DFT results

Calculations on HfTaGa4 (space group No. 47) with PET-OMat-S (machine-learned potential) yield a min. optical phonon freq. at Γ (imag. as negative) of 26.39 cm^-1.
Calculations on AuCuSn2 (space group No. 164) (-2.4% axial strain in the [0001] direction) with PET-OMAD-S (machine-learned potential) yield a min. optical phonon freq. at Γ (imag. as negative) of 76.69 cm^-1.